Relaxed structures from a DFT study of randomly placed Ti atoms on Rh sites in Rh (Fm-3m); 2.9 per 100 lattice sites

They can include metastable forms, forms that only their symmetry keeps from distorting, and reference structures, such as a clean host or a free molecule. Many lattices were held, and may come from another functional. Learned potentials proposed many of the starting structures, and made any amorphous part.

A periodic cell (202 Rh and 6 Ti atoms), relaxed in PBEsol with the lattice free:
208
Lattice="3.7781 -9.4447 9.4474 3.7762 -7.5577 -11.338 13.2179 5.6663 0.0017" pbc="T T T"
Rh 5.712 -7.559 -9.469
Rh 11.345 -5.659 -9.452
Rh 7.541 -5.671 -9.428
Rh 9.448 -3.776 -9.444
Rh 13.219 -3.778 -9.45
Rh 16.996 -3.786 -9.437
Rh 15.111 -1.903 -9.446
Rh 5.659 -9.448 -7.561
Rh 9.436 -9.449 -7.562
Rh 7.557 -7.568 -7.568
Rh 5.685 -5.673 -7.575
Rh 9.446 -5.67 -7.559
Rh 13.221 -5.668 -7.566
Rh 16.994 -5.679 -7.565
Rh 11.334 -3.776 -7.56
Rh 15.113 -3.805 -7.58
Rh 13.222 -1.891 -7.553
Rh 3.767 -7.559 -7.546
Rh 11.342 -7.559 -7.547
Rh 7.556 -3.76 -7.54
Rh 15.102 -0.006 -7.547
Rh 5.679 -11.342 -5.656
Rh 9.438 -11.335 -5.671
Rh 7.553 -9.444 -5.68
Rh 11.348 -9.445 -5.657
Rh 5.662 -7.565 -5.674
Rh 9.442 -7.56 -5.672
Rh 13.219 -7.554 -5.67
Rh 16.992 -7.556 -5.675
Rh 3.78 -5.684 -5.685
Rh 7.549 -5.654 -5.654
Rh 11.315 -5.67 -5.654
Rh 15.107 -5.666 -5.674
Rh 5.659 -3.779 -5.668
Rh 9.446 -3.781 -5.67
Rh 13.222 -3.779 -5.675
Rh 16.98 -3.782 -5.65
Rh 7.569 -1.903 -5.701
Rh 11.33 -1.889 -5.666
Rh 13.218 0.001 -5.659
Rh 15.106 1.879 -5.662
Rh 15.108 -1.867 -5.644
Rh 9.443 -13.222 -3.78
Rh 7.55 -11.333 -3.787
Rh 11.317 -11.322 -3.777
Rh 15.109 -11.341 -3.779
Rh 5.679 -9.464 -3.782
Rh 9.446 -9.448 -3.784
Rh 13.216 -9.449 -3.778
Rh 16.994 -9.448 -3.777
Rh 7.555 -7.563 -3.787
Rh 11.333 -7.558 -3.775
Rh 15.103 -7.559 -3.786
Rh 18.879 -7.564 -3.774
Rh 3.777 -7.546 -3.772
Rh 5.661 -5.666 -3.781
Rh 9.447 -5.67 -3.779
Rh 13.22 -5.666 -3.784
Rh 16.994 -5.673 -3.78
Rh 3.78 -3.787 -3.789
Rh 7.549 -3.776 -3.779
Rh 11.317 -3.794 -3.779
Rh 15.109 -3.77 -3.782
Rh 5.679 -1.879 -3.779
Rh 9.438 -1.891 -3.778
Rh 13.226 -1.888 -3.784
Rh 7.562 0.007 -3.798
Rh 11.332 -0.004 -3.773
Ti 15.099 -0.009 -3.788
Rh 13.218 1.882 -3.775
Rh 9.438 -15.105 -1.89
Rh 7.535 -13.2 -1.886
Rh 11.332 -13.226 -1.891
Rh 15.124 -13.202 -1.898
Rh 5.661 -11.336 -1.887
Rh 9.439 -11.338 -1.89
Rh 13.216 -11.339 -1.892
Rh 17 -11.335 -1.889
Rh 18.885 -9.45 -1.882
Rh 7.557 -9.448 -1.89
Rh 11.328 -9.442 -1.883
Rh 15.102 -9.446 -1.893
Rh 5.67 -7.558 -1.891
Rh 9.443 -7.559 -1.89
Rh 13.219 -7.554 -1.888
Rh 16.992 -7.562 -1.887
Rh 3.77 -5.675 -1.91
Rh 7.569 -5.691 -1.893
Rh 11.333 -5.668 -1.889
Rh 15.108 -5.666 -1.892
Rh 1.892 -3.78 -1.89
Rh 5.664 -3.775 -1.887
Rh 9.436 -3.777 -1.886
Rh 13.225 -3.78 -1.893
Rh 16.998 -3.779 -1.891
Ti 3.78 -1.961 -1.943
Rh 7.551 -1.876 -1.898
Rh 11.343 -1.921 -1.902
Rh 15.101 -1.879 -1.894
Rh 5.643 -0.017 -1.887
Rh 9.431 -0.001 -1.885
Rh 13.2 -0.019 -1.891
Rh 11.324 1.885 -1.882
Rh 13.215 3.778 -1.897
Rh 7.545 -15.102 0.004
Rh 9.437 -13.218 0.002
Rh 7.551 -11.33 0.005
Rh 11.329 -11.338 0.001
Rh 15.094 -11.3 0.016
Rh 5.665 -9.444 -0.004
Rh 9.444 -9.45 0.002
Rh 13.214 -9.443 0.001
Rh 16.998 -9.448 0.006
Rh 7.561 -7.565 -0.001
Rh 11.332 -7.553 0.001
Rh 15.104 -7.555 -0.004
Rh 18.88 -7.558 0.013
Rh 3.78 -7.55 -0.006
Rh 5.683 -5.667 0.013
Rh 9.447 -5.664 -0.001
Rh 13.223 -5.666 0.002
Rh 16.997 -5.672 -0.003
Rh 3.77 -3.777 -0.009
Rh 7.556 -3.789 0
Rh 11.331 -3.777 -0.001
Rh 15.111 -3.794 0.009
Rh 1.931 -1.859 0.011
Rh 5.626 -1.875 -0.002
Rh 9.425 -1.889 0.003
Rh 13.217 -1.896 0.001
Rh 0.02 -0.005 0.002
Rh 7.53 0.001 0
Rh 11.307 -0.001 0.025
Rh 15.099 -0.002 -0.008
Ti 3.782 0.141 0.001
Rh 5.679 1.909 0.015
Rh 9.434 1.892 0.001
Rh 13.199 1.874 0.005
Rh 11.342 3.775 0.003
Rh 7.553 -13.226 1.895
Rh 5.663 -11.315 1.879
Rh 9.436 -11.336 1.895
Rh 13.219 -11.332 1.89
Rh 7.557 -9.443 1.893
Rh 11.328 -9.438 1.892
Rh 15.089 -9.442 1.878
Rh 5.669 -7.558 1.888
Rh 9.446 -7.553 1.891
Rh 13.216 -7.552 1.893
Rh 16.994 -7.56 1.893
Rh 3.772 -5.676 1.897
Rh 7.569 -5.685 1.886
Rh 11.335 -5.666 1.891
Rh 15.11 -5.668 1.888
Rh 1.881 -3.772 1.876
Rh 5.657 -3.775 1.884
Rh 9.444 -3.775 1.889
Rh 13.222 -3.779 1.894
Rh 16.994 -3.775 1.887
Ti 3.775 -1.959 1.943
Rh 7.532 -1.918 1.913
Rh 11.326 -1.884 1.89
Rh 15.119 -1.905 1.885
Rh 5.644 -0.013 1.877
Rh 9.438 0.003 1.889
Rh 13.196 -0.013 1.888
Ti 11.33 1.895 1.901
Rh 7.552 -11.331 3.787
Rh 5.666 -9.451 3.782
Rh 9.444 -9.442 3.782
Rh 13.225 -9.439 3.783
Rh 3.782 -7.552 3.778
Rh 11.332 -7.553 3.788
Rh 15.119 -7.555 3.764
Rh 7.543 -7.545 3.756
Rh 5.662 -5.665 3.78
Rh 9.449 -5.664 3.779
Rh 13.218 -5.669 3.785
Rh 16.984 -5.673 3.764
Rh 3.767 -3.78 3.775
Rh 7.554 -3.784 3.782
Rh 11.331 -3.762 3.767
Rh 15.104 -3.78 3.783
Rh 9.438 -1.889 3.782
Rh 13.216 -1.886 3.779
Rh 11.326 0.007 3.777
Rh 15.104 -0.004 3.781
Rh 7.555 -5.647 5.648
Rh 5.667 -11.348 5.675
Rh 7.557 -9.455 5.678
Rh 5.677 -7.559 5.671
Rh 9.447 -7.556 5.672
Rh 13.218 -7.556 5.681
Rh 3.782 -5.69 5.687
Rh 11.332 -5.68 5.681
Rh 15.098 -5.648 5.678
Rh 9.446 -3.783 5.671
Rh 13.219 -3.783 5.67
Rh 16.991 -3.775 5.652
Rh 11.331 -1.91 5.682
Rh 15.101 -1.885 5.665
Rh 15.13 -3.743 7.547
Rh 5.695 -9.459 7.571
Rh 7.568 -7.565 7.559
Ti 11.33 -7.554 7.555
Rh 3.773 -7.544 7.563
Rh 9.446 -5.672 7.557
Rh 13.213 -5.67 7.561

A periodic cell (202 Rh and 6 Ti atoms), relaxed in PBEsol with the lattice free:
208
Lattice="3.7794 -7.5554 -11.3386 -11.3327 3.783 -7.5607 7.5538 11.3377 -3.7841" pbc="T T T"
Rh -1.9 3.8 -20.794
Rh 0.002 5.675 -20.79
Rh -5.682 -1.869 -18.904
Rh -3.771 0.006 -18.899
Rh -1.895 1.899 -18.891
Rh -3.777 3.783 -18.9
Rh 0.006 3.78 -18.91
Rh -1.885 5.67 -18.906
Rh 1.872 5.687 -18.869
Rh -0.004 7.569 -18.9
Rh -5.669 -3.775 -17.009
Rh -7.558 -1.886 -17.01
Rh -3.778 -1.888 -17.005
Rh -5.665 0.006 -17.009
Rh -1.903 -0.001 -16.986
Rh -3.77 1.894 -17.012
Rh -0.003 1.893 -17.019
Rh 3.782 1.891 -17.01
Rh -1.882 3.787 -17.015
Rh 1.889 3.779 -17.01
Rh 5.66 3.783 -17.012
Rh -3.782 5.672 -17.016
Rh -0.001 5.674 -17.014
Rh 3.78 5.679 -17.01
Rh -1.907 7.565 -17.028
Rh 1.887 7.567 -17.006
Rh -0.005 9.456 -17.015
Rh 1.894 9.442 -15.16
Rh -3.775 -3.785 -15.128
Rh -0.003 -3.772 -15.114
Rh -5.666 -1.885 -15.12
Rh -1.892 -1.87 -15.095
Rh 1.891 -1.893 -15.124
Rh -7.57 0.007 -15.142
Rh -3.778 0.005 -15.116
Rh 0.021 0.002 -15.139
Rh 3.778 -0.002 -15.12
Rh -5.662 1.894 -15.128
Rh -1.887 1.893 -15.119
Rh 1.889 1.898 -15.122
Rh 5.668 1.894 -15.119
Rh -3.781 3.802 -15.144
Rh 0.001 3.782 -15.12
Rh 3.78 3.784 -15.121
Rh 7.559 3.78 -15.122
Rh -1.882 5.663 -15.14
Rh 1.888 5.68 -15.118
Rh 5.668 5.672 -15.121
Rh -0.009 7.549 -15.117
Rh -3.775 7.565 -15.123
Rh 3.766 7.574 -15.111
Rh -1.885 9.454 -15.117
Rh -1.905 3.76 -13.251
Rh 0.004 9.456 -13.252
Rh -0.014 -5.667 -13.213
Rh -1.876 -3.774 -13.246
Rh 1.894 -3.773 -13.232
Rh -3.781 -1.875 -13.218
Rh 0.005 -1.888 -13.227
Rh 3.783 -1.873 -13.217
Rh -9.438 0.009 -13.227
Rh -5.659 0.025 -13.245
Rh -1.896 -0.002 -13.221
Rh 1.886 0.002 -13.232
Rh 5.67 0.003 -13.23
Rh -7.538 1.885 -13.233
Rh -3.776 1.889 -13.224
Rh 0.001 1.896 -13.228
Rh 3.779 1.895 -13.232
Rh 7.554 1.89 -13.224
Rh -5.665 3.785 -13.233
Rh 1.89 3.792 -13.234
Rh 5.686 3.765 -13.23
Rh 9.442 3.784 -13.229
Rh -3.769 5.673 -13.231
Rh 0.005 5.681 -13.229
Rh 3.776 5.681 -13.239
Rh 7.55 5.67 -13.232
Rh -5.674 7.562 -13.243
Rh -1.881 7.566 -13.222
Ti 1.882 7.555 -13.227
Rh 5.651 7.561 -13.236
Rh -3.777 9.45 -13.231
Rh -1.897 11.361 -13.244
Rh -9.451 1.923 -11.375
Rh -1.881 1.887 -11.354
Rh -5.676 5.675 -11.36
Ti -1.894 9.525 -11.413
Rh 1.87 9.454 -11.355
Rh 1.888 -5.666 -11.343
Rh 0.015 -3.79 -11.338
Rh 3.782 -3.777 -11.343
Rh -1.9 -1.881 -11.335
Rh 1.89 -1.889 -11.342
Rh 5.673 -1.888 -11.34
Rh -7.548 0.006 -11.343
Ti -3.772 0.004 -11.347
Rh -0.005 0.004 -11.339
Rh 3.779 -0.002 -11.346
Rh -5.658 1.879 -11.329
Rh 1.889 1.893 -11.338
Rh 5.662 1.892 -11.342
Rh -7.567 3.804 -11.346
Rh -3.782 3.777 -11.339
Rh 0.021 3.8 -11.336
Rh 3.779 3.786 -11.348
Rh 7.556 3.779 -11.335
Rh -1.89 5.673 -11.341
Rh 1.898 5.658 -11.345
Rh 5.666 5.669 -11.346
Rh 9.436 5.676 -11.345
Rh 3.764 7.549 -11.335
Rh -3.736 7.58 -11.329
Rh -0.024 7.569 -11.328
Rh 7.545 7.568 -11.348
Rh -5.646 9.45 -11.335
Rh -3.775 11.345 -11.345
Rh -0.007 11.343 -11.332
Rh -1.884 13.225 -11.34
Rh -0.003 -1.904 -9.47
Rh 3.776 -1.883 -9.451
Rh -5.674 -0.015 -9.453
Rh -1.883 0.013 -9.452
Rh 1.885 0.001 -9.451
Rh 5.663 0 -9.452
Rh -7.553 1.897 -9.456
Rh -3.782 1.897 -9.467
Rh 3.795 1.885 -9.47
Rh -9.444 3.785 -9.45
Rh -1.888 3.793 -9.451
Rh 5.665 3.781 -9.458
Rh -3.778 5.667 -9.45
Rh 0.004 5.688 -9.463
Rh 3.774 5.669 -9.452
Rh 7.553 5.673 -9.45
Rh -5.648 7.562 -9.458
Rh 1.876 7.57 -9.462
Rh -3.745 9.442 -9.47
Rh -0.034 9.436 -9.46
Rh 3.75 9.438 -9.458
Rh -7.548 9.451 -9.453
Rh -1.887 11.329 -9.458
Rh 0.003 13.233 -9.45
Rh 1.893 -3.777 -9.449
Rh -3.775 -1.885 -9.445
Rh -0.008 1.893 -9.441
Rh 1.91 3.744 -9.427
Rh -5.678 3.756 -9.44
Rh -7.534 5.674 -9.434
Ti -1.891 7.493 -9.387
Rh 5.68 7.568 -9.439
Rh 1.897 11.366 -9.443
Rh -1.874 -1.898 -7.561
Rh 1.889 -1.883 -7.565
Rh -3.786 0.005 -7.573
Rh 3.78 0.001 -7.561
Ti -5.667 1.894 -7.555
Rh -1.894 1.895 -7.553
Rh 1.886 1.89 -7.554
Rh 5.663 1.892 -7.563
Rh -7.554 3.773 -7.558
Rh -0.005 3.772 -7.553
Rh 3.781 3.781 -7.556
Rh -5.668 5.665 -7.566
Rh -1.872 5.682 -7.555
Rh 1.886 5.665 -7.562
Rh 5.651 5.667 -7.581
Rh -3.777 7.562 -7.569
Rh -0.005 7.553 -7.561
Rh 3.776 7.557 -7.565
Rh 7.55 7.566 -7.567
Rh -1.888 9.451 -7.571
Rh 5.666 9.456 -7.564
Rh -0.007 11.337 -7.565
Rh 3.781 11.339 -7.563
Rh 0.009 0.01 -7.537
Rh -3.78 3.787 -7.548
Rh 1.891 9.429 -7.535
Rh 0.003 -1.876 -5.67
Rh -1.89 0.006 -5.673
Rh 1.879 0.014 -5.677
Rh -3.774 1.891 -5.677
Ti 0.002 1.892 -5.668
Rh 3.77 1.894 -5.676
Rh -5.663 3.779 -5.678
Rh 1.882 3.778 -5.672
Rh -3.797 5.681 -5.675
Rh 0.002 5.657 -5.665
Rh 3.8 5.683 -5.667
Rh -1.89 7.558 -5.676
Rh 1.906 7.552 -5.652
Rh 5.666 7.557 -5.67
Rh 7.556 9.437 -5.662
Rh 3.778 9.454 -5.677
Rh 5.668 11.341 -5.681
Rh -1.89 3.753 -5.642
Rh -0.003 0.014 -3.786
Rh -5.663 1.885 -3.788
Rh -1.869 1.891 -3.768
Rh 1.891 1.891 -3.785
Rh 0.01 3.772 -3.783
Rh 3.784 3.782 -3.78
Rh 1.893 5.668 -3.782
Rh 3.781 7.56 -3.781
Rh 5.647 9.467 -3.784
Rh 0 1.894 -1.9
Rh 1.893 3.781 -1.89
Rh -0.002 -0.001 -0.004

A periodic cell (202 Rh and 6 Ti atoms), relaxed in PBEsol with the lattice free:
208
Lattice="-0.0014 7.5538 11.3367 -0.0007 -11.3313 7.558 15.1205 -0.0002 -0.0018" pbc="T T T"
Rh 11.333 -0.003 0.003
Ti 3.839 -1.894 1.828
Rh 0.007 -1.889 1.889
Rh 7.558 -1.89 1.895
Rh 11.348 -1.892 1.899
Rh 1.896 -0.02 1.899
Rh 5.67 -0.008 1.89
Rh 9.45 -0.005 1.889
Rh 13.233 -0.008 1.894
Rh 5.697 -5.657 3.777
Rh 9.441 -5.68 3.786
Rh 3.77 -3.756 3.772
Rh 7.558 -3.78 3.781
Rh 11.352 -3.776 3.777
Rh 15.115 -3.79 3.778
Ti 1.803 -1.888 3.847
Rh 5.657 -1.889 3.778
Rh 9.458 -1.888 3.781
Ti 13.25 -1.89 3.774
Rh 3.761 -0.028 3.763
Rh 7.56 0.003 3.778
Rh 11.352 -0.005 3.78
Rh 15.116 0.01 3.78
Rh 1.909 1.896 3.777
Rh 5.696 1.88 3.777
Rh 9.437 1.901 3.775
Rh 13.195 1.886 3.779
Rh 1.899 -7.559 5.683
Rh 5.671 -7.556 5.665
Rh 9.433 -7.557 5.684
Rh 13.232 -7.554 5.664
Rh 0 -5.66 5.673
Rh 3.78 -5.673 5.688
Rh 7.556 -5.66 5.674
Rh 11.34 -5.664 5.673
Rh 1.888 -3.782 5.667
Rh 5.667 -3.768 5.667
Rh 9.456 -3.778 5.664
Rh 13.229 -3.752 5.682
Rh 3.774 -1.888 5.657
Rh 7.577 -1.888 5.679
Rh 11.345 -1.887 5.66
Rh 15.111 -1.888 5.674
Rh 1.887 0.003 5.666
Rh 5.666 -0.005 5.668
Rh 9.454 0.002 5.667
Rh 13.228 -0.005 5.666
Rh -0.001 1.889 5.669
Rh 3.781 1.9 5.681
Rh 7.559 1.883 5.671
Rh 11.337 1.886 5.674
Rh 13.23 3.776 5.667
Rh 1.888 -9.456 7.525
Rh 5.682 -5.667 7.541
Rh 5.672 1.892 7.549
Rh 3.785 -11.329 7.557
Rh 5.681 -9.445 7.575
Rh 9.451 -9.447 7.556
Rh 13.217 -9.43 7.554
Rh 0.002 -7.555 7.555
Rh 3.782 -7.559 7.555
Rh 7.561 -7.554 7.554
Rh 11.33 -7.555 7.553
Rh 1.886 -5.662 7.6
Rh 9.45 -5.663 7.56
Rh 13.216 -5.68 7.553
Rh -0.001 -3.775 7.563
Rh 3.782 -3.781 7.56
Rh 7.563 -3.782 7.559
Rh 11.331 -3.778 7.558
Rh 1.908 -1.875 7.554
Rh 5.683 -1.892 7.569
Rh 9.435 -1.89 7.572
Rh 13.208 -1.891 7.579
Rh 3.786 0.004 7.555
Rh 7.561 0.004 7.556
Rh 11.336 0 7.557
Rh 15.111 0 7.559
Rh 1.883 1.892 7.584
Rh 9.45 1.893 7.553
Rh 13.232 1.905 7.568
Rh 0 3.786 7.555
Rh 3.785 3.784 7.557
Rh 7.563 3.776 7.553
Rh 11.332 3.778 7.555
Rh 3.778 -9.454 9.442
Rh 7.575 -9.428 9.438
Rh 11.337 -9.447 9.437
Rh 15.107 -9.436 9.443
Rh 5.667 -7.558 9.444
Rh 9.447 -7.554 9.445
Rh 13.233 -7.557 9.447
Rh 7.553 -5.668 9.45
Rh 5.668 -3.785 9.448
Rh 13.229 -3.799 9.43
Rh 3.782 -1.895 9.445
Rh 7.559 -1.893 9.44
Rh 11.334 -1.891 9.444
Rh 15.117 -1.893 9.444
Rh 1.903 0.001 9.435
Rh 5.676 0.004 9.443
Rh 9.434 0.004 9.431
Rh 13.225 0.002 9.448
Rh 3.793 1.876 9.431
Rh 7.558 1.894 9.448
Rh 11.334 1.887 9.446
Rh 1.888 3.774 9.449
Rh 5.675 3.775 9.449
Rh 9.452 3.769 9.447
Rh 13.224 3.783 9.437
Rh 3.776 5.666 9.45
Rh 7.583 5.667 9.429
Rh 15.106 5.67 9.432
Rh 1.891 -7.556 9.452
Rh 0.006 -5.671 9.46
Rh 3.78 -5.669 9.46
Rh 11.337 -5.674 9.451
Rh 1.889 -3.785 9.457
Rh 9.449 -3.782 9.454
Rh 15.114 1.893 9.451
Rh 11.333 5.666 9.455
Rh 0.004 -7.558 11.339
Rh 3.772 -7.562 11.338
Rh 7.554 -7.56 11.34
Rh 11.341 -7.559 11.338
Ti 1.891 -5.671 11.34
Rh 5.659 -5.673 11.339
Rh 9.447 -5.675 11.333
Rh 13.237 -5.662 11.339
Rh -0.001 -3.783 11.339
Rh 3.781 -3.78 11.338
Rh 7.555 -3.776 11.335
Rh 11.341 -3.779 11.338
Rh 1.886 -1.895 11.336
Rh 5.698 -1.874 11.316
Rh 9.453 -1.893 11.331
Rh 13.201 -1.87 11.331
Rh 3.778 -0.002 11.336
Rh 7.566 -0.001 11.332
Rh 11.341 0.001 11.34
Rh 15.113 -0.009 11.335
Rh 1.886 1.893 11.313
Rh 5.668 1.886 11.34
Rh 9.454 1.886 11.336
Rh 13.229 1.868 11.328
Rh -0.001 3.779 11.344
Rh 3.789 3.773 11.334
Rh 7.557 3.776 11.334
Rh 11.337 3.774 11.341
Rh 1.911 5.657 11.34
Rh 5.669 5.666 11.332
Rh 9.431 5.666 11.316
Rh 13.217 5.664 11.324
Rh 0.001 7.547 11.339
Rh 7.559 7.552 11.334
Rh 9.449 -7.553 13.224
Rh 1.887 -7.546 13.221
Rh 5.669 -7.547 13.226
Rh 0.002 -5.663 13.223
Rh 3.776 -5.664 13.22
Rh 7.559 -5.663 13.219
Rh 11.337 -5.661 13.227
Rh 1.899 -3.79 13.222
Rh 5.667 -3.776 13.224
Rh 9.435 -3.79 13.223
Rh 13.231 -3.774 13.227
Rh 3.774 -1.887 13.226
Rh 7.561 -1.888 13.228
Rh 11.342 -1.88 13.227
Rh 15.117 -1.892 13.215
Rh 1.876 -0.002 13.231
Rh 5.666 0.003 13.223
Rh 9.457 -0.002 13.224
Ti 13.236 0.011 13.223
Rh 3.772 1.899 13.229
Rh 7.581 1.872 13.217
Rh 11.342 1.883 13.219
Rh 15.1 1.87 13.223
Rh 1.915 3.826 13.244
Rh 5.666 3.777 13.223
Rh 9.434 3.793 13.226
Rh 13.233 3.774 13.226
Rh 1.888 -5.658 15.117
Rh 5.7 -5.678 15.137
Rh 9.453 -5.662 15.116
Rh 13.198 -5.677 15.132
Rh 0 -3.767 15.11
Rh 3.779 -3.774 15.114
Rh 7.556 -3.774 15.112
Rh 11.34 -3.769 15.113
Ti 1.889 -1.889 15.109
Rh 5.659 -1.883 15.107
Rh 9.45 -1.882 15.113
Rh 13.242 -1.883 15.101
Rh -0.002 0.01 15.125
Rh 3.766 0.007 15.113
Rh 7.559 0.004 15.116
Rh 11.347 0.003 15.11
Rh 1.903 1.88 15.112
Rh 13.197 1.884 15.112
Rh 1.889 -3.765 16.994
Rh 5.669 -3.775 17.003
Rh 9.45 -3.766 16.998
Rh 13.227 -3.781 17.021
Rh 0.003 -1.89 16.994
Rh 3.776 -1.876 16.972
Rh 7.55 -1.893 17.003
Rh 11.339 -1.886 16.997
